Computed values

formula; symmetry; functional; remark; energy relative to the composition-weighted average of CsCdCl3 and CsHgCl3 in their Pm-3m forms [meV atom⁻¹]
CdCl6Cs2Hg; Fm-3m; PET-MAD-S 1.6 (machine-learned potential); doubtful: the cell and its end members may not have kept one structure; 1.524